1. ZrScBa2O6 (Fm-3m, no. 225): DFT-PBEsol ΔH_f -3.13 eV per atom
2. Fe8Pd (I4/mmm, no. 139): DFT-PBEsol ΔH_f 0.05 eV per atom
3. AlAgS2 (Pna2_1, no. 33): DFT (LDA) ΔH_f -0.88 eV per atom
4. ZrTa2Ru (P4mm): optPBE-vdW ΔH_f -0.26 eV per atom
5. Au3Cu2In (P-6m2): PET-OMat-S (machine-learned potential) ΔH_f 0.07 eV per atom
6. Ba4GeS5 (I4, no. 79): DFT-r2SCAN ΔH_f -1.96 eV per atom
7. FrCs2K3Br6 (C2/m): DFT-r2SCAN ΔH_f -2.07 eV per atom
8. Al2Ga2InN5 (R3m, no. 160): SevenNet-l3i5 (machine-learned potential) ΔH_f -0.70 eV per atom